Simulation summary

Calculations on CrZrS2 [P-3m1] with r2SCAN yield a mass density of 5.03 g cm⁻³, a cohesion energy of 5.09 eV atom⁻¹ and a density of states at the Fermi energy of 0.256 per eV per atom.
With r²SCAN+rVV10, we obtain for NaF2 [P2_1/m] a V/N of 12.9 Å^3/atom.